{"formula": "the reaction CO2* → CO* + O* on Ru(0001) precovered with 11.8 O per nm²", "case": "1.02 nm² cell", "xc": "optB88-vdW//rev-vdW-DF2", "remark": "the same calculation in rev-vdW-DF2 missed its lab check on clean surfaces' barriers; it binds differently on the clean surface", "ΔEa,app (covered − clean), with gas-phase reference states [eV]": 1.37}
{"formula": "m-hafnia", "case": "Si substituting for Hf next to an O-site vacancy (SiHf–VO), charge -2, on the O site with 3 Hf at 2.04 to 2.14 Å, atom: Hf with 6 O at 2.04 to 2.27 Å and 1 Si at 2.81 Å, 2.2 Å from the defect", "xc": "PBEsol ΔSCF on r2SCAN geometries", "remark": "such values missed their lab check, which had only other elements; the frozen core may make Hf's shifts 10 to 20% too large; less sure, as charge may have moved towards the hole", "Hf 4f binding energy shift with respect to the pristine bulk [eV]": -1.21}
{"formula": "am-InGaZnO₄", "case": "O atom (neighbours Ga at 1.87 Å (which has 4 O), Ga at 1.87 Å (4 O), In at 2.13 Å (4 O); 2.81 Å from the defect) at an O vacancy holding one H (charge +1; as H on metal; the missing O was bonded to 3 In and 1 Ga; nearest metals In at 2.2 Å, Ga at 2.3 Å, In at 2.3 Å, In at 2.7 Å and Ga at 3.6 Å)", "xc": "HSE06 ΔSCF on r2SCAN geometries", "remark": "not checked against measurements; a learned potential made the glass; without the cell's charged background, about 0.2 eV higher per unit of positive charge", "O 1s core-level binding energy shift relative to the O average in the defect-free film [eV]": 0.43}
{"formula": "amorphous SiO₂ with an areal OH density of 4.1 groups/nm²", "case": "reaction O-Si(SiCl3)Cl2* + H2O → O-Si(SiCl3)Cl(OH)* + HCl (co-reactant's ligand exchange; following O-H* + Si2Cl6 → O-Si(SiCl3)Cl2* + HCl; the grafted Si is bonded to one O of the surface; SiCl3 = trichlorosilyl), 1.45 nm² cell", "xc": "r2SCAN+rVV10", "remark": "not checked against measurements; one patch of a glass that a learned potential made", "ΔE_ads before reaction (negative if bound) [eV]": -0.54, "E_rxn (separated products vs. separated reactants) [eV]": -0.28, "energy of reaction from isolated reactants to adsorbed products, before any product desorbs [eV]": -0.55, "desorption energy of the gas-phase product [eV]": 0.28}